[HSE06] Ca3Sn2PbTe6 [No. 12]: excess enthalpy over a mechanical mixture of P4/mmm CaSnTe2 and P4/mmm CaPbTe2 = 0.437 meV atom⁻¹